Computed values

[ωB97X-D3(BJ)] transition state for gas-phase oxidative addition of Si2H6 to Ir(CH2CHCH2)(CO)2 to give Ir(CH2CHCH2)(SiH3)2(CO)2, on the singlet surface: Si-Si distance (breaking bond) = 2.37 Å, Si-Si Mayer bond order (breaking bond) = 0.92, Ir-Si distance (shorter forming bond) = 2.91 Å, Ir-Si Mayer bond order (shorter forming bond) = 0.16, Ir-Si distance (longer forming bond) = 2.98 Å, Ir-Si Mayer bond order (longer forming bond) = 0.12
[ωB97M-V/SMD//B3LYP-D4 with no outer waters] ligand substitution [Pd(H2O)4]²⁺ + C3H3N2⁻ ⇄ [Pd(C3H4N2)(OH)(H2O)2]⁺ + H2O in aqueous medium, ligand, in any protonation state: pyrazole (remark: this method missed its lab check; the method's mean absolute error on like measurements is 8.1 log units): log10 of the binding constant at 25 °C = 30.5, standard Gibbs energy of reaction at 25 °C = -174.1 kJ/mol
[transition-state theory on optB88-vdW//r²SCAN+rVV10] dehydrated surface of amorphous SiO2 bearing strained, exposed Si centers and 1.4 free OH groups per square nanometer, MoCl5 adsorbed on a full inhibitor layer of butanethiol (bound by BuSH → C4H9S* + H*; 0.7 per nm²), supercell area of 1.45 nm² (remark: not checked against measurements; one patch of a glass that a learned potential made; the slab has a lower form; with estimated vibrations): Arrhenius activation energy of molecular desorption (400 °C) = 0.90 eV, log10 of the rate constant of molecular desorption in s⁻¹ (250 °C) = 9.7, log10 of the rate constant of molecular desorption in s⁻¹ (400 °C) = 11.7, log10 of the rate constant of molecular desorption in s⁻¹ (550 °C) = 12.9
[r²SCAN+rVV10] freestanding (110)-oriented HfO2 thin film 8 cation layers thick, cut from the ferroelectric orthorhombic Pca2_1 phase, polar c axis, 1 O adsorbed as peroxide per 36 Å² cell on each surface (remark: not checked against measurements): spacing between cation layers 7 and 8 (counted from the face with the higher vacuum level) = 1.326 Å
[r2SCAN meta-GGA] substitutional molybdenum on an ruthenium site in a-Ru46W28N26, average over sites (remark: not checked against measurements; a learned potential made the glass; only 2 sites gave a value): substitution energy (against bulk Mo and bulk Ru) = -0.53 eV
[ωB97M-V without VV10//ωB97X-D3(BJ)] gaseous RuF3, name: ruthenium trifluoride: dipole moment = 2.58 D
[scalar-relativistic r²SCAN] Hf–Au pair (neutral atoms, isolated), lowest potential curve found, separated-atom asymptote set to zero (remark: not checked against measurements): interaction energy (0.45 Å apart) = 7521.2 eV, interaction energy (0.5 Å apart) = 5292.0 eV, interaction energy (0.6 Å apart) = 2677.0 eV, interaction energy (0.7 Å apart) = 1462.9 eV, interaction energy (0.8 Å apart) = 835.5 eV, interaction energy (0.9 Å apart) = 491.5 eV
[HSE06 + transition-state theory with a kT/h prefactor] near-interfacial V_O in an amorphous SiO2/InGaZnO4 bilayer, both layers amorphous, 1.3 Å into the amorphous InGaZnO4 from interface 1, total charge +2, reaction: H in the O vacancy + H on a nearby anion → the vacancy + H2 (remark: one path at one site in one model; not checked against measurements): log10 of the zero-point-corrected forward rate per second (at 125 °C) = 6.9, log10 of the zero-point-corrected forward rate per second (at 400 °C) = 9.6
[transition-state theory on optB88-vdW//r²SCAN+rVV10] bare ruthenium(0001), tetrakis(dimethylamido)hafnium adsorbed on a full inhibitor layer of acetylacetone (enol) (bound by Hacac → C5H7O2* + ½ H2; 2.5 per nm²), supercell area of 1.57 nm² (remark: not checked against measurements; with estimated vibrations): Arrhenius activation energy of molecular desorption (250 °C) = 1.05 eV, log10 of the rate constant of molecular desorption in s⁻¹ (150 °C) = 6.5, log10 of the rate constant of molecular desorption in s⁻¹ (250 °C) = 9.0, log10 of the rate constant of molecular desorption in s⁻¹ (350 °C) = 10.6
[HSE06 on r²SCAN geometries] low-density amorphous InGaZnO4 (5.53 g/cm³), Zn atom (bonded to 4 O; to 5 O without the defect; 2.49 Å from the defect) at an O vacancy holding two H (charge 0; as two H on metals; the missing O was bonded to 2 In and 2 Zn; nearest metals In at 2.0 Å, Zn at 2.2 Å, In at 2.3 Å, Zn at 2.5 Å and Zn at 3.5 Å) (remark: such values missed their lab check; a learned potential made the glass; the sign means little, as η is near 1): quadrupole coupling C_Q of ⁶⁷Zn = 15.8 MHz
[HSE06 on r²SCAN geometries] amorphous GaZnO_x (Ga/Zn = 1/5), Zn atom (with a share of the trapped electrons; neighbours O at 1.95 and 1.99 Å; nearest metal Zn at 2.39 Å; 1.36 Å from the defect) at an O vacancy (charge 0; the missing O was bonded to 4 Zn; nearest metals Zn at 1.4 Å, Zn at 1.9 Å, Zn at 1.9 Å, Ga at 3.3 Å and Zn at 3.5 Å) (remark: such values missed their lab check; a learned potential made the glass): quadrupole coupling C_Q of ⁶⁷Zn = 41.1 MHz, field-gradient asymmetry η = 0.82
[harmonic transition-state theory on RPBE//rev-vdW-DF2] elementary step cyclo[CCCCHCH(O)CH]* + O* -> cyclo[CCCCCH(O)CH]* + OH* on the Mo(110) surface: log10 of the forward rate constant in s⁻¹ (200 °C, per site at unit coverages) = -4.4, log10 of the forward rate constant in s⁻¹ (300 °C, per site at unit coverages) = -1.3, log10 of the forward rate constant in s⁻¹ (400 °C, per site at unit coverages) = 0.8, log10 of the backward rate constant in s⁻¹ (300 °C, per site at unit coverages) = 7.2